Computed values

When a Cd dopant on a Pd site (CdPd) (site 4 of 4) in ZrMn2Pd9 (space group P4/mmm) (1 of 18 replaced) is calculated with BEEF-vdW, the average DOS within approximately ±0.4 eV of the Fermi level is 0.547 states/eV per atom, the spin polarisation near the Fermi level is 13.29 %, the net spin magnetic moment per cell is 16.93 μB and the maximum spin magnetic moment on a single atom is 3.920 μB.
We ran DFT (PBEsol) on Y3NiAlS7 (space group P63) (remark: doubtful: two programs disagree under PBEsol) and found that its calculated maximum gap around the Fermi energy is 0.955 eV and its calculated ε(lowest unoccupied) − ε(highest occupied) is 0.205 eV.
We ran GAM on NaCaNi4In4 (space group P-1) and found that its calculated VBM–CBM gap is 0.00 eV.
We ran HSE06 hybrid DFT on AuCuIn4 (space group P4/mmm) and found that its calculated VBM–CBM gap is 0.00 eV.